Computed values

monoclinic Cu2CoNi (P2/m) by PBE → mean bond length between the Cu site and its 14 nearest neighbours 2.631 Å